{"formula": "Ga2SeS", "sg": "P-3m1", "case": "neutral Ga vacancy (site 4 of 4), 48-atom cell", "xc": "r2SCAN+D3(BJ)", "remark": "doubtful", "net μ_spin per cell [Bohr magnetons]": 0.119, "highest spin magnetic moment among all atomic sites [Bohr magnetons]": 0.006}